The recoil ejection of SiH3 from the surface of H-capped Si(110) (one H per top Si) after extra H uptake of 9.6 per nm² (kick along the outward normal to the group SiH3 as a whole, which has 1 Si-Si bond to the surface and whose Si lies 2.44 Å below the highest atom, 1.25 nm² cell at 0 K, one trajectory after a recoil of 8.292 eV) was studied in r²SCAN molecular dynamics, where its PE gain (t = 118.01 fs) equals 3.22 eV and its PE gain (t = 131.8 fs) equals 3.36 eV.

Within r²SCAN, a Zn atom (bonded to 4 O; 3.63 Å from the defect) at an O vacancy holding one H (charge +1; as H on metal; the missing O was bonded to 5 Zn; nearest metals Zn at 1.9 Å, Zn at 2.3 Å, Zn at 2.3 Å, Zn at 2.4 Å and Zn at 2.7 Å) in amorphous Ga-Zn oxide (Ga:Zn = 1:5) (remark: not checked against measurements; a learned potential made the glass; without the cell's charged background, about 0.2 eV higher per unit of positive charge; with the core hole its sign may differ) is found to have a Zn 1s binding energy shift without final-state effects, relative to the Zn average in the defect-free film of -0.54 eV and a change in the atom's initial-state Zn 1s binding energy on introducing the defect of -0.09 eV.

A Si atom (bonded to 4 O at 1.58 to 1.80 Å; 2.7 Å from the defect's centre; 3.3 Å into the amorphous SiO2 from the interface) at an O vacancy (charge +2; 5.2 Å into the amorphous SiO2 from the interface) in a stack of SiO2-on-Si3N4 structure was studied in HSE06 ΔSCF (remark: atoms' shifts narrowly missed their lab check; one small model of the interface; the frozen core made Si's shifts 12% too large in test molecules; includes this model's interface dipole; not converged with the cell's size), where its Si 2p binding energy shift relative to the average inside the defect-free amorphous Si3N4 equals 3.31 eV.

Within harmonic transition-state theory on r²SCAN+rVV10//rev-vdW-DF2, CH2C(O)CHC(CH)O(ads) → CH2C(O)CHC(C)O(ads) + H(ads) on the Rh(100) surface (remark: the same calculation in rev-vdW-DF2 missed its lab check on barriers) is found to have a log10 of the forward rate coefficient in s⁻¹ at 200 °C of 7.6, a log10 of the forward rate coefficient in s⁻¹ at 300 °C of 8.7, a log10 of the forward rate coefficient in s⁻¹ at 400 °C of 9.5 and a lg(k_rev/s⁻¹) at 300 °C, site-normalised, unit coverages of 6.3.